First-principles data

Task: estimate the RPBE result for LiAg₃In (space group No. 166) (slab: large) (remark: relaxed again to a volume 8% larger than its try's).
Answer: adsorption energy of OOH by RPBE 2.65 eV

Task: estimate the RPBE result for Ca₂Pd₂Sb (space group No. 43) (slab: large) (remark: +1.52 eV and +1.41 eV on other faces).
Answer: adsorption energy of OOH by RPBE 1.32 eV

Task: estimate the RPBE result for the (010) VAu₅ surface (space group No. 65).
Answer: adsorption energy of OOH by RPBE 4.36 eV

Q: What does RPBE give for the (113) surface of Pd13Te2 (space group P-1) (slab: large)?
A: The adsorption energy of OOH by RPBE is 4.085 eV.

Q: What does RPBE give for CaPtCu₄ (space group No. 65) (slab: large) (remark: +3.68 eV and +2.94 eV on other faces)?
A: The adsorption energy of OOH by RPBE is 3.74 eV.

Task: estimate the RPBE result for the (101̄0) Pd₃Te₈ surface (space group No. 148).
Answer: adsorption energy of OOH by RPBE 4.33 eV

Q: What does RPBE give for Pd₅Te (space group No. 12)?
A: The adsorption energy of OOH by RPBE is 4.04 eV.